DFT results

Crystal, System, Theory, Remark, Result
interstitial O in a stack of amorphous SiO2 between Ru(0001) electrodes with 1.1 more O per nm², "9.4 Å from the electrode's outer plane at interface 1, in the amorphous SiO2, 10.5×10¹³ per cm²", r2SCAN, one site in one model; a lone defect's would differ; only one void was searched; not checked against measurements, formation energy at the electrode's Fermi level (against O2 molecules) 0.98 eV
gaseous CrI, name: chromium monoiodide, ωB97M-V//ωB97X-D3(BJ), -, I 5p share of the orbital emptied by vertical ionization 62 %; Cr 3d share of the orbital emptied by vertical ionization 36 %; root-mean-square radius of the orbital emptied by vertical ionization 1.8 Å